Simulation summary

We ran r2SCAN on K$_{5}$OsO$_{6}$ [C2/m, monoclinic] and found that its largest local spin moment inside an integration sphere is 0.40 μ_B.
When La$_{3}$Pd$_{4}$Ag$_{2}$ [C2/m, monoclinic] is calculated with r2SCAN, the unscreened Drude plasma energy is 3.13 eV, the lowest of the three principal unscreened plasma energies is 2.63 eV, the lowest plasmon energy is 10.18 eV, the solar absorptance of an opaque sample is 46 %, the T$_{lum}$ (film thickness 10 nm) is 32 % and the hyperbolic spectral bandwidth Δ(ħω) is 0.00 eV.
We ran r²SCAN+rVV10 on Sr3BiP [Pnma] and found that its elastic shear modulus is 18.1 GPa, its modulus of elasticity is 46.2 GPa, its ν is 0.28, its calculated density is 4.53 g cm⁻³, its bulk modulus is 34.5 GPa and its A^U is 0.22.
We ran r2SCAN on Ti5Si2As [I4/mcm] and found that its electric field gradient (EFG) V$_{zz}$ at silicon nuclei is 2.45 ×10²¹ V/m², its Si quadrupolar asymmetry parameter η$_{Q}$ is 0.56, its electric field gradient (EFG) V$_{zz}$ at arsenic nuclei is 4.42 ×10²¹ V/m², its As quadrupolar asymmetry parameter η$_{Q}$ is 0.00, its absolute value of eQV_zz/h at the arsenic nucleus is 33.2 MHz and its highest pure quadrupole resonance frequency of arsenic is 16.6 MHz.